Calculated properties

Al4NSb3 (space group I-42m); DFT-LDA; density of states within about 0.2 eV of the Fermi level 0.086 states/eV per atom
HfPd₂Ag (space group No. 139); PET-OMat-S (machine-learned potential); lowest optical phonon at the zone centre (negative if imaginary) 102.2 cm⁻¹
Au₃Zn₂ (space group No. 71), constrained to the Au₃Cu₂ lattice; MVS; density of states within about 0.2 eV of the Fermi level 0.232 states/eV per atom
MgCd₂STe₂ (space group No. 156); DFT (PBEsol); lowest optical phonon at the zone centre (negative if imaginary) 26.40 cm⁻¹
CaPtFeSi₂ (space group No. 119); PET-OMat-S (machine-learned potential); bulk modulus 125 GPa
MgHg₂Zn₂Se₅ (space group No. 119); r2SCAN meta-GGA; hole mass (harmonic mean over directions) 0.217 m_e
sodium diselenide (space group No. 2); DFT (PBEsol); lowest optical phonon at the zone centre (negative if imaginary) 88.19 cm⁻¹
InGaAlBSb4 (space group I-4); DFT-LDA (remark: doubtful: it includes the strain energy of another functional's geometry); energy of formation 0.1 eV/atom
Ga₂At₃ (space group No. 141), +0.75% isotropic strain within the (110) plane; DFT-LDA (remark: doubtful); density of states within about 0.2 eV of the Fermi level 0.143 states/eV per atom
B₅N₄As (space group No. 82), constrained to the B₅N₄P lattice; GLLB-SC; computed band gap 4.6 eV
silicon phosphide (space group No. 160), uniaxially strained by +2% along [11̄00]; SevenNet-l3i5+D3(BJ) (machine-learned potential); energy relative to the unstrained cell 3.037 meV/atom; uniaxial stress, positive in tension 2.499 GPa
Ag2GaBO4 (space group I-4), -0.75% biaxial strain in the (001) plane; HSE06 hybrid DFT (remark: without LO-TO splitting); top optical phonon 891 cm-1